DFT results

gaseous TaFCl4, name: tetrachlorofluorotantalum | binary-encounter-Bethe (BEB) theory on Hartree-Fock orbitals with an ωB97M-V threshold (remark: not checked against measurements; Hartree-Fock's electronic state may differ from DFT's) | electron-impact ionisation rate coefficient for Maxwellian electrons at kT = 2 eV: 1.7e-16 m³/s | electron-impact ionisation rate coefficient for Maxwellian electrons at kT = 3 eV: 1.9e-15 m³/s | electron-impact ionisation rate coefficient for Maxwellian electrons at kT = 5 eV: 1.6e-14 m³/s | electron-impact ionisation rate coefficient for Maxwellian electrons at kT = 10 eV: 9.7e-14 m³/s
gaseous SiOClBr, name: bromochlorooxosilicon | binary-encounter-Bethe (BEB) theory on Hartree-Fock orbitals with an ωB97M-V threshold (remark: not checked against measurements) | electron-impact ionisation rate coefficient for Maxwellian electrons at kT = 2 eV: 1.3e-16 m³/s | electron-impact ionisation rate coefficient for Maxwellian electrons at kT = 3 eV: 1.4e-15 m³/s | electron-impact ionisation rate coefficient for Maxwellian electrons at kT = 5 eV: 1.1e-14 m³/s | electron-impact ionisation rate coefficient for Maxwellian electrons at kT = 10 eV: 6.4e-14 m³/s
gaseous WBr3, name: tungsten tribromide | binary-encounter-Bethe (BEB) theory on Hartree-Fock orbitals with an ωB97M-V threshold (remark: not checked against measurements; Hartree-Fock's electronic state may differ from DFT's) | electron-impact ionisation rate coefficient for Maxwellian electrons at kT = 2 eV: 6e-16 m³/s | electron-impact ionisation rate coefficient for Maxwellian electrons at kT = 3 eV: 4.4e-15 m³/s | electron-impact ionisation rate coefficient for Maxwellian electrons at kT = 5 eV: 2.7e-14 m³/s | electron-impact ionisation rate coefficient for Maxwellian electrons at kT = 10 eV: 1.3e-13 m³/s
gaseous Ge(CF3), name: (trifluoromethyl)germanium | binary-encounter-Bethe (BEB) theory on Hartree-Fock orbitals with an ωB97M-V threshold (remark: not checked against measurements) | electron-impact ionisation rate coefficient for Maxwellian electrons at kT = 2 eV: 3.6e-16 m³/s | electron-impact ionisation rate coefficient for Maxwellian electrons at kT = 3 eV: 2.1e-15 m³/s | electron-impact ionisation rate coefficient for Maxwellian electrons at kT = 5 eV: 1e-14 m³/s | electron-impact ionisation rate coefficient for Maxwellian electrons at kT = 10 eV: 4.8e-14 m³/s
gaseous MoOS2, name: oxodisulfidomolybdenum | binary-encounter-Bethe (BEB) theory on Hartree-Fock orbitals with an ωB97M-V threshold (remark: not checked against measurements; Hartree-Fock's electronic state may differ from DFT's) | electron-impact ionisation rate coefficient for Maxwellian electrons at kT = 2 eV: 4.6e-16 m³/s | electron-impact ionisation rate coefficient for Maxwellian electrons at kT = 3 eV: 3.5e-15 m³/s | electron-impact ionisation rate coefficient for Maxwellian electrons at kT = 5 eV: 2.1e-14 m³/s | electron-impact ionisation rate coefficient for Maxwellian electrons at kT = 10 eV: 9.8e-14 m³/s
gaseous GeH3(SiH3), name: (silyl)germane | binary-encounter-Bethe (BEB) theory on Hartree-Fock orbitals with an ωB97M-V threshold (remark: not checked against measurements) | electron-impact ionisation rate coefficient for Maxwellian electrons at kT = 2 eV: 2.2e-16 m³/s | electron-impact ionisation rate coefficient for Maxwellian electrons at kT = 3 eV: 2e-15 m³/s | electron-impact ionisation rate coefficient for Maxwellian electrons at kT = 5 eV: 1.4e-14 m³/s | electron-impact ionisation rate coefficient for Maxwellian electrons at kT = 10 eV: 7.1e-14 m³/s
gaseous In(OEt), name: ethoxoindium | binary-encounter-Bethe (BEB) theory on Hartree-Fock orbitals with an ωB97M-V threshold (remark: not checked against measurements) | electron-impact ionisation rate coefficient for Maxwellian electrons at kT = 2 eV: 4.4e-16 m³/s | electron-impact ionisation rate coefficient for Maxwellian electrons at kT = 3 eV: 2.9e-15 m³/s | electron-impact ionisation rate coefficient for Maxwellian electrons at kT = 5 eV: 1.6e-14 m³/s | electron-impact ionisation rate coefficient for Maxwellian electrons at kT = 10 eV: 7.9e-14 m³/s
gaseous WH2Cl2, name: dichlorodihydridotungsten | binary-encounter-Bethe (BEB) theory on Hartree-Fock orbitals with an ωB97M-V threshold (remark: not checked against measurements; Hartree-Fock's electronic state may differ from DFT's) | electron-impact ionisation rate coefficient for Maxwellian electrons at kT = 2 eV: 2.4e-16 m³/s | electron-impact ionisation rate coefficient for Maxwellian electrons at kT = 3 eV: 2.1e-15 m³/s | electron-impact ionisation rate coefficient for Maxwellian electrons at kT = 5 eV: 1.5e-14 m³/s | electron-impact ionisation rate coefficient for Maxwellian electrons at kT = 10 eV: 7.9e-14 m³/s
gaseous RhH(CO)3, name: tricarbonylhydridorhodium | binary-encounter-Bethe (BEB) theory on Hartree-Fock orbitals with an ωB97M-V threshold (remark: not checked against measurements; Hartree-Fock's electronic state may differ from DFT's) | electron-impact ionisation rate coefficient for Maxwellian electrons at kT = 2 eV: 3.4e-16 m³/s | electron-impact ionisation rate coefficient for Maxwellian electrons at kT = 3 eV: 2.4e-15 m³/s | electron-impact ionisation rate coefficient for Maxwellian electrons at kT = 5 eV: 1.5e-14 m³/s | electron-impact ionisation rate coefficient for Maxwellian electrons at kT = 10 eV: 7.9e-14 m³/s
gaseous SnMeCl2, name: dichloro(methyl)tin | binary-encounter-Bethe (BEB) theory on Hartree-Fock orbitals with an ωB97M-V threshold (remark: not checked against measurements) | electron-impact ionisation rate coefficient for Maxwellian electrons at kT = 2 eV: 3.4e-16 m³/s | electron-impact ionisation rate coefficient for Maxwellian electrons at kT = 3 eV: 2.8e-15 m³/s | electron-impact ionisation rate coefficient for Maxwellian electrons at kT = 5 eV: 1.8e-14 m³/s | electron-impact ionisation rate coefficient for Maxwellian electrons at kT = 10 eV: 9.4e-14 m³/s
gaseous As(SiMe3)Cl2, name: dichloro(trimethylsilyl)arsine | binary-encounter-Bethe (BEB) theory on Hartree-Fock orbitals with an ωB97M-V threshold (remark: not checked against measurements) | electron-impact ionisation rate coefficient for Maxwellian electrons at kT = 2 eV: 5.6e-16 m³/s | electron-impact ionisation rate coefficient for Maxwellian electrons at kT = 3 eV: 4.4e-15 m³/s | electron-impact ionisation rate coefficient for Maxwellian electrons at kT = 5 eV: 2.9e-14 m³/s | electron-impact ionisation rate coefficient for Maxwellian electrons at kT = 10 eV: 1.5e-13 m³/s
gaseous Al(iPr)3, name: triisopropylaluminium | binary-encounter-Bethe (BEB) theory on Hartree-Fock orbitals with an ωB97M-V threshold (remark: not checked against measurements) | electron-impact ionisation rate coefficient for Maxwellian electrons at kT = 2 eV: 8.7e-16 m³/s | electron-impact ionisation rate coefficient for Maxwellian electrons at kT = 3 eV: 6.1e-15 m³/s | electron-impact ionisation rate coefficient for Maxwellian electrons at kT = 5 eV: 3.8e-14 m³/s | electron-impact ionisation rate coefficient for Maxwellian electrons at kT = 10 eV: 2e-13 m³/s